Calculated properties

* hexagonal LiPd(10-10)/orthorhombic LaYO3(100) contact: r²SCAN+rVV10 with HSE06 band edges (remark: this method failed a lab check: a barrier's change between two metals on one substrate) n-type barrier height 2.95 eV, p-type barrier height 3.41 eV
* film of CdSb-type ZnAs(010) on cubic Si(110): r²SCAN+rVV10 W_sep 2.05 J/m2, d_min (film–substrate) 2.32 Å, interface dipole barrier -0.639 eV
* 1L-PtSSe/1L-arsenene: r²SCAN+rVV10 with HSE06 band edges conduction-band edge of the top layer above that of the bottom layer -0.282 eV
* AlP0.8125As0.1875–AlP0.5As0.5 heterointerface on AlP0.8125As0.1875(001): HSE06 with spin–orbit coupling conduction-band edge of the second layer above that of the first layer 0.0444 eV, valence-band edge of the first layer above that of the second layer -0.226 eV, calculated band gap E_g of the first layer 2.15 eV, calculated band gap E_g of the second layer 1.96 eV
* I-42d CuPN2(101) on Fd-3m Si(100): r²SCAN+rVV10 with HSE06 band edges valence-band edge of the film above that of the substrate -0.783 eV, conduction-band edge of the film above that of the substrate 1.39 eV
* film of tetragonal Tb2O2Te(101) on cubic BaO(100): r²SCAN+rVV10 with HSE06 band edges (remark: 4f levels left out) valence-band edge of the film above that of the substrate 1.59 eV, conduction-band edge of the film above that of the substrate 0.126 eV
* Sn(100)/BaO(001) (rock salt structure): r²SCAN+rVV10 with HSE06 band edges n-type barrier height 0.944 eV
* film of bcc Na(100) on tetragonal W2B(211): r²SCAN+rVV10 W_sep 1.37 J/m2, d_min (film–substrate) 2.60 Å, junction contact potential -2.25 eV
* R-3m Bi(0001) on Pnma Pt3Ge2(101): r²SCAN+rVV10 W_sep 1.17 J/m2, d_min (film–substrate) 2.70 Å, junction contact potential -0.942 eV
* film of face-centered cubic Ag(110) on trigonal Ag2BaS2(10-11), fit 3: r²SCAN+rVV10 d_min (film–substrate) 2.61 Å, interface dipole barrier 0.827 eV
* HfTaSe4 [C2/m, #12]: r²SCAN+rVV10 r2SCAN+rVV10 work of adhesion to MgO(001) 0.40 J/m2, specific interfacial energy σ with the (001) face of MgO calculated using r2SCAN+rVV10 1.05 J/m2
* film of rhombohedral NaErS2(0001) on wurtz-stannite AgCd2GaS4(010): r²SCAN+rVV10 W_sep 0.649 J/m2, d_min (film–substrate) 2.73 Å, interface dipole barrier -3.14 eV
* film of trigonal ZrSe2(0001) on TiO2(110) [P42/mnm]: r²SCAN+rVV10 W_sep 0.275 J/m2, d_min (film–substrate) 3.04 Å, interface dipole barrier 0.124 eV
* 1L-MoTe2/1L-WSe2: r²SCAN+rVV10 with HSE06 band edges conduction-band edge of the top layer above that of the bottom layer -0.228 eV
* Cu3Au(111)/YOF(0001) (rhombohedral oxyfluoride structure): r²SCAN+rVV10 with HSE06 band edges n-type barrier height 3.75 eV
* film of rhombohedral Bi2Te2S(0001) on cubic Si(111): r²SCAN+rVV10 d_min (film–substrate) 2.59 Å
* film of tetragonal Hf5Te4(110) on α-Bi2Ti4O11(100): r²SCAN+rVV10 d_min (film–substrate) 1.93 Å, interface dipole barrier -0.356 eV
* P-3m1 TiS2(0001) on R-3m Bi2Te3(0001): r²SCAN+rVV10 W_sep 0.281 J/m2, d_min (film–substrate) 3.40 Å, interface dipole barrier 0.726 eV
* CaZn2As2 [P-3m1, #164]: HSE06 hybrid DFT valence-band N_v*K* at the HSE06 level 0.9, smallest principal hole effective mass (HSE06) 0.28 m_0, largest principal hole effective mass (HSE06) 0.51 m_0, minimum same-k energy spacing between the topmost valence band and the next near the valence band maximum in HSE06 0.05 eV, assured hole Fermi surface complexity factor (HSE06) 0.9, assured hole DOS mass m_dh calculated with the HSE06 hybrid functional 0.31 m_0
* P63/mmc Tb(10-10) on I4/mmm Ba2ZrO4(001): r²SCAN+rVV10 with HSE06 band edges (remark: this method failed a lab check: a barrier's change between two metals on one substrate; 4f levels left out) n-type barrier height 0.261 eV, p-type barrier height 4.35 eV
* film of hexagonal Mo2GaC(10-10) on α-Al(100): r²SCAN+rVV10 W_sep 2.05 J/m2, d_min (film–substrate) 2.08 Å, junction contact potential -0.123 eV
* film of antifluorite Li2O(111) on rhombohedral ZnSnF6(01-12): r²SCAN+rVV10 W_sep 0.275 J/m2, d_min (film–substrate) 1.99 Å, interface dipole barrier -1.62 eV
* R-3m KNdS2(10-14) on Fd-3m Si(100): r²SCAN+rVV10 d_min (film–substrate) 2.27 Å, interface dipole barrier -1.70 eV
* film of trigonal BaZnO2(01-12) on orthorhombic PdSe2(001): r²SCAN+rVV10 with HSE06 band edges valence-band edge of the film above that of the substrate -1.99 eV